DFT results

[r2SCAN+rVV10] unsupported (101) nanosheet comprising 12 cationic layers of orthorhombic Pca21-HfO₂, polar axis c, 1×2 cell, with 1 × (O²⁻ added on the positive face and O²⁻ taken off on the negative face) per 73 Å² cell (remark: not checked against measurements): ECoN in cation layer 1 (numbered from the positive face of the polarization) = 4.9, ECoN in cation layer 2 (numbered from the positive face of the polarization) = 6.2, ECoN in cation layer 3 (numbered from the positive face of the polarization) = 6.8, ECoN in cation layer 4 (numbered from the positive face of the polarization) = 6.8, ECoN in cation layer 5 (numbered from the positive face of the polarization) = 6.8, ECoN in cation layer 6 (numbered from the positive face of the polarization) = 6.8
[r2SCAN+rVV10] unsupported (001) nanosheet comprising 2 cationic layers of orthorhombic Pca21-Hf₀.₅Zr₀.₅O₂, polar axis c, Hf and Zr in alternate planes, in-plane lattice relaxed, with areas as cut, bare, faces named by its polarization as cut (remark: not checked against measurements; the film left that phase as it relaxed, and what it became depends on the search): ECoN in cation layer 1 (numbered from the positive face of the polarization) = 4.9, ECoN in cation layer 2 (numbered from the positive face of the polarization) = 4.9
[r2SCAN+rVV10] free-standing (211) slab of antipolar orthorhombic (Pbca) ZrO₂ with 4 cation layers, indexed on a 10.1 × 5.3 × 5.1 Å cell, bare (remark: not checked against measurements): ECoN in cation layer 1 from the surface (mean of both sides) = 5.7, ECoN in cation layer 2 from the surface (mean of both sides) = 6.8